According to r2SCAN+rVV10//rev-vdW-DF2, the reaction Rh(CH$_{2}$CHCH$_{2}$)(CO)$_{2}$* + O* → Rh(CH$_{2}$CHCH$_{2}$)(CO)* + CO$_{2}$* on Rh(211) precovered with 7.5 O per nm² (slab area 1.07 × 10⁻¹⁴ cm² per cell) (remark: the same calculation in rev-vdW-DF2 missed its lab check on clean surfaces' barriers; the layer rearranges into a higher form than its reference, and a lower one may exist; the barrier may be too low, as DFT didn't follow the whole path; DFT didn't follow the whole path; the slab's lower magnetic state isn't used) has an energy barrier measured from the isolated adsorbed reactants of 1.45 eV.

At the r2SCAN+rVV10//rev-vdW-DF2 level, CH$_{2}$C(O)CHCHCHCH* + O* -> CH$_{2}$C(O)CHCHCHC* + OH* on Pt (111) (remark: the same calculation in rev-vdW-DF2 missed its lab check) shows an energy barrier measured from the isolated adsorbed reactants of 1.49 eV.

At the rev-vdW-DF2 level, the reaction CH3CH2OH* + O* → CH3CH2O* + OH* on Ru(0001) precovered with 9.8 O per nm² (1.02 nm² cell) (remark: this method missed its lab check on clean surfaces' barriers; a lower minimum lies just before the saddle) shows an energy barrier measured from the isolated adsorbed reactants of 0.33 eV.

According to r2SCAN+rVV10//rev-vdW-DF2, the reaction MoO2(acac)2* + H* → MoO2(acac)* + Hacac* on Mo(321) (Hacac: acetylacetone (enol), acac: acetylacetonate) (remark: the same calculation in rev-vdW-DF2 missed its lab check; a lower path, on which other bonds change too, may exist; the barrier may be far too high, as the path may not begin at the reactant's lowest pose; only an estimate, as no saddle converged) has an energy barrier measured from the isolated adsorbed reactants of 2.24 eV.